* monoclinic (P21/c) Hf0.5Zr0.5O2 with Ho on 18.8% of the cation sites and compensating vacancies on 4.69% of the O sites, stress-free, one quasi-random Hf13Zr13Ho6O61 cell: DFT-LDA tr(ε^S)/3 (static, relative) 17.5, smallest eigenvalue of the static εr tensor at zero strain change 15.5, intermediate principal static κ at fixed strain 18.0, maximum principal static dielectric constant, strain-clamped 19.1
* bixbyite Y₂O₃, Hf_Y defect, 6-fold O-coordinated Y site, mean distance 2.28 Å, total magnetic moment 0 μB for q = +1 and 1 μB for q = 0, metastable configuration for q = +1: DD-r²SCAN ε(+1/0) − Ev 5.89 eV, donor ionization energy (+1/0) 0.92 eV
* layered hexagonal phase of AlN containing calcium at 8.33% and hafnium at 8.33% of the cation sites, constrained to stay flat, εxx = εyy = +1% referred to the wurtzite phase's (0001) plane, one SQS realization, Al₄₀Ca₄Hf₄N₄₈: DFT-LDA (remark: the same calculation in HSE06 missed its lab check) calculated E_gap (counting any defect levels) 1.68 eV
* Zn/Ti(0001) (single adatom, B step, triangular microfacet): RPBE adatom energy at the step bottom relative to the terrace -0.314 eV
* a-GaZnO (Ga:Zn = 1:1), Zn atom (neighbours O at 1.92, 1.98, 1.99 and 1.99 Å; nearest metal Zn at 2.97 Å; 4.12 Å from the defect) at an O vacancy holding one H (charge 0; as H on metal; the missing O was bonded to 2 Ga and 1 Zn; nearest metals Ga at 1.9 Å, Ga at 2.0 Å, Zn at 3.4 Å, Ga at 3.7 Å and Ga at 3.7 Å): LAK on r²SCAN geometries (remark: not checked against measurements; a learned potential made the glass; the isotropic part lacks core polarization; this form is never the stable one in HSE06) isotropic part of the ⁶⁷Zn hyperfine interaction 8.1 MHz, smallest-magnitude principal value of the ⁶⁷Zn hyperfine tensor 7.8 MHz, zinc-67 principal hyperfine parameter A of intermediate magnitude 8.0 MHz, largest-magnitude principal value of the ⁶⁷Zn hyperfine tensor 8.6 MHz
* wurtzite AlN, Zn_Al defect, charge 0, spin 1/2, about C3v symmetry, nucleus: Al with 4 N at 1.89 to 1.90 Å, 4.91 Å from the atom with the most spin, mean of 3 alike: HSE (remark: the isotropic part lacks core polarization) smallest-magnitude principal component of A(²⁷Al) -0.10 MHz, intermediate-magnitude principal component of A(²⁷Al) -0.28 MHz, largest-magnitude principal component of A(²⁷Al) 2.88 MHz
* freestanding ZrO₂ membrane with (101) faces and 6 cation layers, derived from the tetragonal P42/nmc polymorph, indexed on a 3.6 × 3.6 × 5.2 Å cell, with 2 H2O taken up on each face, doped with 2 Gd for Zr and 1 O vacancy per 45 Å² cell, dopants in the second cation layer: one-shot HSE06 on r²SCAN+rVV10 orbitals and geometries (remark: not checked against measurements; includes a lasting rearrangement of the host; sensitive to the arrangement of H; the k-mesh can miss a band edge; 4f levels left out) ionization potential (IP) at the face nearest the dopants 6.94 eV, ionization energy I of the face farther from the dopants 7.69 eV, electron affinity Eea of the film face nearer the dopant atoms 1.44 eV, electron affinity χ on the far side of the film 2.20 eV, calculated E_gap (counting any surface states) 5.49 eV
* α-cristobalite SiO₂(101) surface with 4.9 single silanol groups per nm², band of the O-H stretch of hydrogen-bonded OH bonded to Si (one mode per cell) at the reacting site after the step O-HfCl3* + MeOH → O-HfCl2(OMe)* + HCl (earlier: HfCl4 binds at O-H and loses Cl as HCl), in-plane cell area of 1.6 nm²: rev-vdW-DF2 (remark: the product may have lower forms) mean bond distance of the stretching bonds 0.992 Å
* amorphous Ga-Zn oxide (Ga:Zn = 1:2), O atom (neighbours Ga at 1.91 Å (which has 4 O), Zn at 1.97 Å (4 O), Zn at 2.09 Å (4 O), Zn at 2.21 Å (4 O)), defect-free, quenched sample 5, 1 eV broadening, energy scale calibrated to ZnO's measured peak: LAK with a full core hole on r²SCAN geometries (remark: such values missed their lab check; a learned potential made the glass) O K-edge absorption onset at a cross section of 0.25 Mb 532.14 eV, centre of gravity of the oxygen K-edge X-ray absorption spectrum over 528–548 eV 538.19 eV, photon energy of the 1st of 3 absorption maxima at the oxygen K edge 534.5 eV, O K-edge absorption peak energy (2nd of 3 peaks) 537.2 eV, O K-edge photoabsorption peak location (no. 3 of 3) 541.7 eV
* hydroxylated m-ZrO₂(001) slab with 7.5 bridge-bonded OH per nm² of surface, N atom (in C6H16HfN2; bonded to 2 C and Hf) of the adsorbed product of the step O-H* + O-Hf(NEtMe)3* → (O)2Hf(NEtMe)2* + HNEtMe (earlier: Hf(NEtMe)4 binds at O-H and loses NEtMe as HNEtMe), surface coverage 0.93 nm⁻²: r²SCAN on r²SCAN+rVV10 geometries (remark: the product may have lower forms) N Bader charge (ground state) -1.31 e, QTAIM charge of N in the presence of the core hole, including the hole's charge -1.21 e, ΔN_Bader of the adsorbate (core-hole state minus ground state, overestimates charge transfer) 0.22
* beta-Ga₂O₃ [C2/m], Al_Ga–Sn_Ga pair, charge +1, on the Ga site with 6 O at 1.94 to 2.07 Å, atom: O with 2 Ga at 1.90 to 2.07 Å, 1 Al at 2.05 Å and 1 Sn at 2.11 Å, 2.1 Å from the defect: PBEsol ΔSCF on r²SCAN geometries (remark: such values missed their lab check) oxygen 1s core-electron binding energy minus its value at the same site in the defect-free lattice 0.69 eV, O 1s binding energy minus its site-averaged value in the defect-free lattice 0.81 eV
* Ir(111)/Pca2_1-Hf₀.₅Zr₀.₅O₂(111)/Ir(111) junction in short circuit, 6 cation planes thick, ordered alloy, fcc Ir strained to fit the film, abrupt single-domain model, polarization counted from cubic fluorite, with 1/2 F added for each outermost cation at its top interface, at the bottom electrode: PBEsol with a finer k-mesh on r²SCAN+rVV10 geometries (remark: the same calculation in r2SCAN+rVV10 missed its lab check; includes any change in the interface's bonding) switching-induced shift of the electron injection barrier (P away from minus toward the electrode) -0.10 eV
* reaction Si(OH)₃-OAl(OH)₂(H₂O) + HF (aqueous Si–O cleavage, Al silicate cluster model), 3 extra explicit H2O, [etchant] = 1 M, associative pathway: PBE0-D3(BJ)/SMD//B3LYP-D4 (remark: this method missed its lab check; the metal has fewer neighbors than in many solids, so may react far more easily than its film; the metal may hold too few waters; forms with a further bridge, which can be much lower, were left out) maximum Gibbs energy rise from the reactants or any minimum to a later transition state at 25 °C 54.0 kJ mol⁻¹, log10 of the Eyring rate constant per bond (s⁻¹) at 25 °C and 1 M etchant 3.3
* interstitial H near the GeO₂/Ge(001) interface, depth of 1.9 Å in amorphous GeO₂ from interface 2, 1 O neighbor(s) in charge state +1, 1 Ge neighbor(s) in charge state -1: TASK (remark: one site in one model; its rebonding leaves an atom further out short of a bond; the same calculation in HSE06 missed its lab check) ε(+1/-1) − E_VBM, Ge 0.46 eV
* a-In–Ga–Zn–O with cation ratio In:Ga:Zn = 1:3:6, O atom (neighbours Ga at 1.86 Å (which has 4 O), Zn at 2.02 Å (4 O), Zn at 2.03 Å (4 O), Zn at 2.11 Å (4 O)), melt-quench model no. 8, without defects: r²SCAN ΔSCF (remark: not checked against measurements; a learned potential made the glass) ΔEB(O 1s) with respect to the pristine-film O average 0.42 eV
* aqueous SiF3-NHSi(CH3)3, before any attack on the bond shown by the dash: ωB97M-V/SMD//B3LYP-D4 Wiberg bond index of the Si–N bond to the leaving group 0.89, net atomic charge of the silicon centre from intrinsic atomic orbitals 2.07 e, intrinsic atomic orbital (IAO) charge of the departing nitrogen -1.21 e, HOMO energy -10.010 eV, lowest unoccupied molecular orbital (LUMO) energy (state may be diffuse) 0.775 eV